{"compound": "Ta2NiS2O4", "space_group": "Cm, No. 8", "method": "r2SCAN", "volume [Å³/atom]": 14.4}
{"compound": "SiGe4C", "space_group": "P3m1", "method": "OFR2", "density of states within about 0.2 eV of the Fermi level [states/eV per atom]": 0.078}